Computed values

(101) surface of low cristobalite (SiO₂) carrying 2.4 Me3SiO and 2.4 OH groups per nm², band of the Si-O stretch of OH bonded to Si (mixed with the motion of the slab's own bonds; one mode per cell) at the reacting site before the step O-H* + SiMe3(NMe2) → O-SiMe3* + HNMe2, 1.6 nm² cell / rev-vdW-DF2 (remark: one of several forms of this termination) / avg. bond length (stretching bonds) 1.636 angstrom